Simulation summary

## Ti2Si3C3Sn2 (R3m)
DFT-PBEsol results
formation energy from the elements: 0.29 eV/atom

## PtAs2 (P-3m1), initial symmetry C2/m
DFT (LDA) results
remark: doubtful: it includes the strain energy of another functional's geometry
total energy with respect to the pyrite-type structure: 343.8 meV atom⁻¹

## Na2V2CrO7 (P-421m)
PBE+U results
formation energy from the elements: -2.27 eV/atom

## W2Mo2Se3Te5 (P3m1), ε_biax = -1.6% in the (0001) plane
rev-vdW-DF2 results
CBM effective mass: 0.73 m_e